Simulation summary

Crystal & Symmetry & Theory & Largest principal Born charge of Mo [e] \\
\hline
double perovskite MoNiBa$_{2}$O$_{6}$ & - & derived from Berry phases for the Born charges (r2SCAN+U) & 7.30 \\
Mo$_{2}$MgO$_{4}$ & #227 & derived from Berry phases for the Born charges (r2SCAN+U+rVV10) & 4.19 \\